Computed values

AgIr(SO4)2 [C2/m], Ag vacancy, in the growth that favours it most by r2SCAN with HSE06 band edges (remark: further charges may be stable) => E_form (E_F at midgap) -0.72 eV
AgAuS4(010) surface [P2/c, #13], Ag termination above 2 S by r²SCAN => vertical relaxation of surface silver (negative towards the centre of the slab) -0.71 angstrom
aluminum nitride, Sc_Al–Ca_Al center by PBE0 => (0/+1) defect level above the top of the valence band 0.84 eV, (-1/0) defect level above the top of the valence band 1.38 eV
La2Cu2O2TeS [P4mm, #99], Zr_La defect, on the 1b lattice site at 0.5, 0.5, 0.27 by r2SCAN with HSE06 band edges => number of singly occupied orbitals in the +1 charge state 0.00, number of singly occupied orbitals in the 0 charge state 1
K2Au2SnS4 [P-1, #2], Au_K defect, Wyck. 2i, x/a = 0.21, y/b = 0.19, z/c = 0.58 by r2SCAN+rVV10 with HSE06 band edges => zero-phonon line (ZPL) for hole capture at q = -2 1.62 eV, reorganization energy for hole capture by the q = -2 defect 0.43 eV, average phonon energy for hole capture in charge state -2 19 meV, lower bound on the HR factor for hole capture at charge -2 23.2, classical barrier for nonradiative hole capture in charge state -2 0.81 eV, peak photon energy emitted if hole capture by the -2 charge state is radiative 1.18 eV
Cs4Mg3H10 [Cmce] by r2SCAN with HSE06 band edges => Fermi-level limit for hole doping measured upward from the top of the valence band 2.13 eV, n-type doping limit (E_CBM − E_F) 0.19 eV
Bi6WO12 [R-3, #148], Bi_i defect, optimal growth conditions for forming the defect by r2SCAN+rVV10 with HSE06 band edges => E_form (E_F at midgap) 2.88 eV
CaAlO(BO3) [Ccc2], Mg on Al's site by r2SCAN with HSE06 band edges (remark: further charges may be stable) => (-1/0) defect level above the top of the valence band 2.38 eV, (-1/0) defect level below the bottom of the conduction band 4.21 eV
cobalt phosphoselenide [Pbca, #61], F_Se defect, optimal growth conditions for forming the defect by r2SCAN with HSE06 band edges (remark: further charges may be stable) => defect formation energy ΔH_D,q (q = +1, E_F = E_V) 1.40 eV, defect formation energy ΔH_D,q (q = 0, E_F = E_V) 2.52 eV
lanthanum oxyorthosilicate [C2/c, #15], (La_Si + Si_La) defect complex, charge: 0 by r²SCAN (remark: ends as another defect, in which an exchanged atom lies far from the site that it was given) => formation energy of a close antisite pair 4.83 eV
LaPd2Ge2(001) surface [I4/mmm, #139], half a plane of La termination above Ge by r²SCAN => specific surface energy 1.30 J m⁻²
Mn2PtTe6 [P-31m, #162] by r2SCAN+rVV10 => monolayer thickness t (top to bottom atomic plane) 3.09 angstrom, relaxation strain of the exfoliated layer -3.7 %, basal spacing of the crystal 5.73 angstrom, shortest interlayer contact 3.63 angstrom